DFT results

Formula & Space group & Case & experimental value & Functional & Remark & Result \\
\hline
Mo$_2$NbSe$_8$V & P$\bar{6}$m2 & neutral point defect Va$_\text{Mo}$, 36-atom cell, from the pure elements & - & PET-OMat-S (machine-learned potential) & doubtful: it includes the strain energy of another functional's geometry & energy of formation 4.51 eV \\
AsPt$_5$Y & P4/mmm & neutral point defect Pt$_\text{As}$, 28-atom cell & - & r2SCAN & - & electronic density of states near the Fermi level (within about 0.4 eV) 0.380 states/eV per atom \\
dititanium carbide & Fd$\bar{3}$m & point defect B$_\text{C}$, 6.25% B & - & HSE06 & - & electronic density of states near the Fermi level (within about 0.4 eV) 0.350 states/eV per atom \\
Co$_6$TaTi$_5$ & Cmmm & - & - & r2SCAN & - & calculated band gap 0.00 eV \\
Ru7Co & P-6m2 & - & - & PBEsol & - & mean atomic volume 13.0 Å^3/atom \\
YbCuSb & P63/mmc & neutral Yb vacancy, 24-atom cell & - & r2SCAN+SOC & doubtful & electronic density of states near the Fermi level (within about 0.4 eV) 3.237 states/eV per atom \\
Al$_2$InS$_8$Sr$_2$V & P$\bar{4}$2m & - & - & PET-OMat-S (machine-learned potential) & - & Voigt–Reuss–Hill shear modulus 15.35 GPa; E$_{Hill}$ 39.60 GPa; largest normal-mode wavenumber at the simulation cell's Brillouin-zone center 457.0 cm^-1; mixing enthalpy with respect to P4/nbm SrVAlS$_4$ and P4/nbm SrInAlS$_4$ 4.149 meV per atom; ν (Hill average) 0.290; polycrystalline longitudinal elastic wave velocity v$_l$ 4.128 km s⁻¹ \\
Cu$_3$SbSe$_4$ & I$\bar{4}$2m & point defect Mn$_\text{Cu}$ (site 2 of 2), 1 in 12 & - & r2SCAN & - & cell parameter a 5.698 Å; c-axis length 11.34 Å; average bond length at the dopant site (4 nearest neighbors) 2.520 Å; relative change in volume per atom 1.697 % \\
V10Co & C2/m & - & - & MEAM (force field) & - & bulk elastic modulus 159 GPa \\
wurtzite gallium mononitride & P6$_3$mc & point defect Rh$_\text{Ga}$, 1 in 18 & undoped GaN (P63mc): band gap 3.4 eV (bulk) & LDA & doubtful & calculated largest spacing between adjacent energy levels near the Fermi level 0.413 eV \\
KNaC2 & Pnma & Rb substituting for K, 1 in 8 & - & HSE06 & doubtful: it includes the strain energy of another functional's geometry & substitution energy 0.14 eV \\
Co2Sb3 & R-3c & neutral Sb interstitial, 30-atom cell & - & HSE06 & doubtful: the average over energy may be far from the value at the Fermi level itself, and can even change the other way & electronic density of states near the Fermi level (within about 0.4 eV) 0.410 states/eV per atom \\